First-principles data

Compound & Space group & Functional & Remark & Result \\
\hline
V2N & I41/amd & PBE+rVV10L & - & density of states within about 0.2 eV of the Fermi level 0.881 states/eV per atom \\
Zr2SnTiO8 & I-42m & DFT (PBE) & doubtful: the cell is unstable against strain in DFT & elastic constant C11 365.1 GPa; elastic constant C12 137.5 GPa; elastic constant C13 90.58 GPa; elastic constant C33 213.2 GPa; elastic constant C44 10.75 GPa \\